{"compound": "amorphous SiO2 with 4.1 OH per nm²", "system": "reaction C6H12BO3* + H* → C6H13BO3 at a full inhibitor layer of pinacolborane (bound by HBpin + H* → BC6H12O2* + H2; 2.8 per nm²), 1.45 nm² cell", "method": "transition-state theory on r²SCAN+rVV10", "remark": "this method missed its lab check on layers' densities and losses; one patch of a glass that a learned potential made; the reference surface relaxed to a lower form; the slab has a lower form", "forward Arrhenius activation energy at 250 °C [eV]": 1.74, "forward log10 A (A in s⁻¹, 250 °C)": 12.4, "log10 k_fwd (k_fwd in s⁻¹) at 250 °C": -4.3, "log10 of the rate constant of the reverse reaction in s⁻¹ at 250 °C": 9.3, "E_a,des of the gaseous product at 250 °C (Arrhenius) [eV]": 0.60, "log10 of the pre-exponential factor for product desorption in s⁻¹ at 250 °C": 17.1}
{"compound": "gaseous Ir(C5Me5)(CO)", "system": "name: carbonyl(pentamethylcyclopentadienyl)iridium", "method": "B2GP-PLYP-D3(BJ)//ωB97X-D3(BJ)", "remark": "the singlet is spin-contaminated, so the true gap may differ much; a ground state's spin is unsure", "ΔE_elec(singlet − triplet) [eV]": 0.05}
{"compound": "amorphous In-Ga-O with In:Ga = 1:2", "system": "Ga atom (bonded to 4 O; 3.08 Å from the defect) at interstitial H (charge -1; as H on metal; nearest metals Ga at 1.5 Å, Ga at 2.2 Å, Ga at 2.8 Å, Ga at 3.1 Å and Ga at 3.7 Å)", "method": "HSE06 on r²SCAN geometries", "remark": "such values missed their lab check; a learned potential made the glass; usually not the lowest form at this charge; includes a lasting rearrangement of the glass", "C_Q(⁷¹Ga) [MHz]": -20.5}
{"compound": "a Si dangling bond (backed by three Si) near the interface of HfO2/nitrided SiO2 on Si(001)", "system": "0.5 Å into the Si from interface 4, the lower (001) face of Si against SiO2", "method": "HSE06", "remark": "one site in one model; this method missed its lab check", "isotropic Si-29 hyperfine coupling constant of the atom with the largest spin density, charge state 0 [MHz]": -260.3}
{"compound": "gallium(III) phosphide (GaP)", "system": "Cu substituting for Ga (Cu_Ga), most stable geometry for each charge state", "method": "r2SCAN", "remark": "not checked against measurements", "isotropic elastic dipole in charge state -2 with the Fermi level at the VBM (positive for lattice expansion) [eV]": -3.1}
{"compound": "initially bare RuAl(110), after adsorbing 16.0 H per nm²", "system": "reaction H(g) → H(surface), 1.00 nm² cell", "method": "rev-vdW-DF2//r²SCAN+rVV10", "remark": "r2SCAN+rVV10 missed its lab check; r2SCAN+rVV10's magnetism here may be an artefact", "avg. reaction energy, zero to current coverage [eV]": -2.96}
{"compound": "BF* on Rh(211)", "method": "rev-vdW-DF2", "net charge of the adsorbed species by Bader analysis [e]": 0.06, "work function change upon adsorption at one adsorbate per 1.07 nm² [eV]": 0.18, "highest adsorbate normal-mode frequency (harmonic approximation) [1/cm]": 1135}
{"compound": "hydroxylated monoclinic HfO2(-111) surface (2.3 terminal OH/nm², 2.3 bridging OH/nm²)", "system": "intact adsorbed Cl2, surface concentration Γ = 0.76 nm⁻²", "method": "r²SCAN on r²SCAN+rVV10 geometries", "vacuum-level shift upon adsorption (vs. the adsorbate-free surface) [eV]": 0.18}
{"compound": "Si(001)-(2×1):Cl at an in-plane strain of −1.5%", "system": "reaction SiH4(g) + Cl* → H* + SiH3Cl(g) (exchange with a surface group; the two bonds swap partners) at a surface Si atom, A = 2.29 nm² per surface cell", "method": "RPBE//r²SCAN+rVV10", "remark": "not checked against measurements; includes a rearrangement after desorption", "energy cost of desorbing the gaseous product from the surface [eV]": -1.16}
{"compound": "dissociation of adsorbed CHNCH into adsorbed CHNC and H on Ir(111)", "method": "RPBE//rev-vdW-DF2", "activation energy from the adsorbed reactant [eV]": 0.69}
{"compound": "amorphous Si3N4 with 4.3 NH2 and 4.3 NH per nm²", "system": "etch step (*N)3Si(NH2) + HF(g) → (*N)3SiF + NH3(g) (HF replacing NH2), at the Si that starts bonded to N at 1.73, N at 1.73, N at 1.79 and N at 1.79 Å, whose 1.73 Å bond breaks, 1.16 nm² cell", "method": "RPBE//r²SCAN+rVV10", "remark": "not checked against measurements; its edge-sharing tetrahedra may be unusually reactive; one patch of a glass that a learned potential made; one site of one small amorphous model; the surface is metastable, as it has a lower form", "reaction energy from separated reactants to separated products [eV]": -1.15, "ΔE (separated reactants → adsorbed products) [eV]": -1.23, "energy required to desorb the volatile reaction product [eV]": 0.07}
{"compound": "the reaction SiH4* → SiH3* + H* on Mo(110) precovered with 5.3 Cl per nm²", "system": "1.12 nm² cell", "method": "RPBE//rev-vdW-DF2", "remark": "the layer rearranges into a higher form than its reference, and a lower one may exist; the clean surface's value is doubtful", "TS energy shift, covered minus clean surface, gas-referenced [eV]": 1.04}
{"compound": "isolated slab with 5 metal-atom layers built from bulk non-polar Pbcn ZrO2 in the (010) orientation", "system": "indexed with a = 5.0 Å, b = 5.6 Å, c = 5.2 Å, no adsorbates", "method": "HSE06 on r²SCAN+rVV10 geometries", "remark": "not checked against measurements; the Pbcn crystal isn't quite a minimum; it may have no barrier to the lower form; only metastable; the k-mesh can miss a band edge", "electron affinity (E_vac − bulk E_C), higher-E_vac face [eV]": -0.39, "E_vac − E_CBM(bulk) at the face with the lower vacuum level [eV]": -0.42}
{"compound": "gas-phase reaction e + CClI → CI + Cl⁺ + 2e", "method": "B2GP-PLYP-D3(BJ)//ωB97X-D3(BJ)", "remark": "this method's mean absolute error is over its lab check's limit", "thermodynamic threshold (T = 0 K) [eV]": 16.21}
{"compound": "Cl-loss channel forming InF2⁻ in DEA to gaseous InF2Cl", "method": "PBE0-D3(BJ)//ωB97X-D3(BJ)", "remark": "not checked against measurements", "thermodynamic threshold (T = 0 K) [eV]": 0.46}
{"compound": "Cl⁻ + SnClI dissociation channel of isolated SnCl2I⁻", "method": "ωB97M-V//ωB97X-D3(BJ)", "remark": "not checked against measurements", "dissociation energy (T = 0 K) [eV]": 2.44}
{"compound": "GaAl7N8", "space_group": "Cm", "system": "interstitial Cl, an ordered alloy", "method": "r²SCAN with HSE06 band edges", "remark": "a lower state may be missing; such peaks were too low in GaN", "PL peak position for radiative hole capture by the -1 charge state [eV]": 1.14}
{"compound": "Al0.25Ga0.75N/GaN(0001) with the Al0.25Ga0.75N coherently strained to the substrate", "system": "model's 60 Ga atoms bonded to four N in the Al0.25Ga0.75N in a stack", "method": "PBEsol on HSE06 geometries", "remark": "atoms' shifts narrowly missed their lab check; one small model of the interface; the alloy is an ordered stand-in; includes this model's interface dipole", "mean initial-state Ga 2p binding energy shift relative to the average in the GaN interior [eV]": 0.05, "min. initial-state Ga 2p CLS (vs. GaN interior average) [eV]": 0.00, "top of the range of initial-state Ga 2p core-level shifts referenced to the average line inside the GaN [eV]": 0.09}
{"compound": "gas-phase dissociation Ir(MeCp)(C4H6) → Ir(MeCp) + 1,3-C4H6", "system": "ligand: butadiene", "method": "B2GP-PLYP-D3(BJ)//ωB97X-D3(BJ)", "remark": "not checked against measurements", "bond dissociation energy at 0 K [eV]": 5.07}
{"compound": "the gas-phase reaction Ru(iPr-amd)2(CO)2 → Ru(iPr-amd)(CO)2 + iPr-amd", "system": "iPr-amd: N,N'-diisopropylacetamidinato", "method": "PBE0-D3(BJ)", "shortest Ru-N bond length to the leaving ligand in the reactant [Å]": 2.091, "r_max(Ru–N), leaving ligand, reactant [Å]": 2.142, "total Wiberg-Mayer bond index to the leaving ligand": 0.82, "Σq_Bader over the atoms of the leaving ligand, reactant state [e]": -0.42, "non-ZPE-corrected dissociation energy to fragments in their unrelaxed geometries [kJ mol⁻¹]": 448}
{"compound": "aqueous Si-O scission with HF as the etching species (SiF3-OSiH3 cluster for SiO2)", "system": "3 added explicit waters, c(etchant) = 1 mol/L, along the associative path", "method": "r²SCAN-D4/SMD//B3LYP-D4", "remark": "this method missed its lab check; the change with temperature is unreliable", "log10 of the Eyring rate constant per bond (s⁻¹) at 80 °C and 1 M etchant": 7.5}
{"compound": "SrTiO3 in the perovskite structure with 1 La and 1 Al substituting for Sr and Ti, respectively, per 4 f.u.", "system": "most stable configuration found, (110)-oriented film, 0% in-plane biaxial strain, P1 symmetry", "method": "r²SCAN+rVV10", "remark": "not checked against measurements; for one orientation of the dopants; its symmetry isn't settled", "average Sr–ligand bond length [Å]": 2.712, "min. Sr bond length [Å]": 2.588, "effective coordination number of Sr": 11.3, "largest deviation of Sr from its ideal lattice site [Å]": 0.08, "average La–ligand bond length [Å]": 2.667, "min. La bond length [Å]": 2.544}
{"compound": "interstitial H at the Σ3 (112)[1-10] symmetric tilt grain boundary in fluorite CoSi2", "system": "0.96 solute atoms per nm²", "method": "r2SCAN", "remark": "not checked against measurements", "segregation energy relative to the equivalent site in bulk CoSi2 (negative if bound), most stable site [eV]": -0.46}
{"compound": "AlB2-type magnesium diboride", "space_group": "No. 191", "method": "PBEsol", "remark": "not checked against measurements", "aa component of the squared intraband plasma frequency, (ħω_p,aa)² [eV²]": 52.4, "c-axis Drude plasma energy squared [eV²]": 47.2}
{"compound": "an O vacancy near the interface of Al2O3 on GaN(0001)", "system": "2.7 Å into the amorphous Al2O3 from interface 1, the Ga face, (0001), of GaN against Al2O3, at a site bonded to 3 Al", "method": "HISS", "remark": "one site in one model; a metastable level in HSE06; a nearby site is lower; a lower state of another sort isn't counted; the carrier is trapped on other atoms nearby; not converged with the cell's size; the same calculation in HSE06 missed its lab check", "E(+1/0) − E_V, with E_V of GaN [eV]": 3.40}
{"compound": "amorphous 1:2:1 indium-gallium-zinc oxide", "system": "Ga atom (bonded to 5 O; 3.81 Å from the defect) at interstitial H (charge -1; as H on metal; nearest metals Ga at 1.6 Å, Zn at 2.1 Å, Ga at 2.7 Å, Ga at 3.1 Å and Ga at 3.2 Å)", "method": "LAK on r²SCAN geometries", "remark": "such values missed their lab check; a learned potential made the glass; usually not the lowest form at this charge; includes a lasting rearrangement of the glass", "C_Q(⁷¹Ga) [MHz]": -9.0}
{"compound": "gas-phase reaction Ni(dmap)2 → Ni(dmap)(CH3) + CH3N(CH3)CH2CHO", "system": "dmap: 1-dimethylamino-2-propoxide", "method": "r²SCAN+rVV10//PBE0-D3(BJ)", "remark": "not checked against measurements; a ground state's spin is unsure", "reaction enthalpy at 298 K [kJ mol⁻¹]": 253.0}
{"compound": "amorphous 1:1:4 indium-gallium-zinc oxide", "system": "Zn atom (with a share of the trapped electrons; neighbours O at 2.03, 2.03 and 2.04 Å; nearest metal Zn at 2.67 Å; 1.66 Å from the defect) at an O vacancy holding one H (charge -1; as H on metal; the missing O was bonded to 1 Ga and 2 Zn; nearest metals Zn at 1.6 Å, Zn at 1.7 Å, Zn at 2.1 Å, Zn at 2.2 Å and Zn at 3.3 Å)", "method": "r2SCAN", "remark": "such values missed their lab check; a learned potential made the glass; it may ionize in a larger cell; metals trap two of the electrons, and in HSE06 such forms are almost never as stable as charge +1; includes a lasting rearrangement of the glass", "⁶⁷Zn C_Q [MHz]": 18.9, "asymmetry parameter η of the electric field gradient tensor": 0.18}
{"compound": "gaseous AlMe(OH)2", "system": "name: dihydroxo(methyl)aluminium", "method": "ωB97M-V//ωB97X-D3(BJ)", "remark": "not checked against measurements", "vertical IP [eV]": 10.96, "IP_ad [eV]": 9.75}
{"compound": "single F atom inserted into amorphous Ta4N5", "system": "in one cell, at the highest saddle of the easiest endless path, with nearby atoms Ta 2.01, Ta 2.09, N 2.18, Ta 2.31 Å away, without zero-point energy", "method": "RPBE on rescaled r²SCAN geometries", "remark": "not checked against measurements; an unconverged hop may be higher; for H in metallic glasses such barriers are mostly above the measured ones; a learned potential made the glass", "E_a for permeation from F2(g) per atom [eV]": -1.18}
{"compound": "gaseous PdCl2", "system": "name: palladium dichloride", "method": "B2GP-PLYP-D3(BJ)//ωB97X-D3(BJ)", "remark": "the singlet is spin-contaminated, so the true gap is probably about twice this", "ΔE_elec(singlet − triplet) [eV]": 0.14}
{"compound": "fourth transition state in the aqueous cleavage of the Si-O bond of Si-OH at a corner of the cage Si4O6, whose other corners bear H (a cluster model of SiO2) by F⁻", "system": "3 further explicit waters, etchant at 1 mol/L, associative path; at this point: Si-O breaks", "method": "B3LYP-D4/C-PCM", "Si–O distance to the leaving group [Å]": 2.686, "imaginary frequency (absolute value) [1/cm]": 112}